Simulation summary

At the r2SCAN level, the (101̄2) facet of potassium fluoride K₂F [P6₃/mmc, hexagonal] shows a work function Φ of 2.27 eV.